DFT results

- W(110)/m-HfO₂(010)/W(110) (+5.6 O/nm²), Cl on O's site (2.1 Å into the monoclinic HfO2(010) from the electrode's outer plane; nearest its centre are Cl at 0.0 Å, W at 2.6 Å and W at 2.6 Å) in a stack: PBEsol on r2SCAN geometries (remark: atoms' shifts narrowly missed their lab check; one small model of the interface; includes a wider rearrangement of the stack; atoms move off their sites) defect-induced W 4f core-level binding energy shift (initial-state approximation, single atom at 2.6 Å from the defect centre, lower-valued of 2 groups there) -0.48 eV, initial-state contribution to the defect-induced W 4f binding-energy shift ΔEB of an individual atom 2.6 Å from the defect center (algebraically higher of 2 distinct shifts at that distance) -0.01 eV, defect-induced initial-state ΔEB(Hf 4f) for one atom at a distance of 2.7 Å from the defect center 0.21 eV, defect-induced O 1s core-level binding energy shift (initial-state approximation, single atom at 2.8 Å from the defect centre, lower-valued of 2 groups there) -0.63 eV, initial-state contribution to the defect-induced O 1s binding-energy shift ΔEB of an individual atom 2.8 Å from the defect center (algebraically higher of 2 distinct shifts at that distance) -0.16 eV, defect-induced initial-state ΔEB(Hf 4f) for one atom at a distance of 3.0 Å from the defect center 0.48 eV